DFT results

| Compound | Symmetry | Method | ΔHf [eV atom⁻¹] |
|---|---|---|---|
| cubic Mo₃Co₃N | Fd3̄m | r²SCAN+rVV10 | -0.2 |
| monoclinic La₃CuO₆ | P2/m | r²SCAN+U | -3.0 |
| Heusler Pd₂ZrAl | - | r²SCAN | -0.8 |
| Ba2LaO3 | Immm | r²SCAN | -2.9 |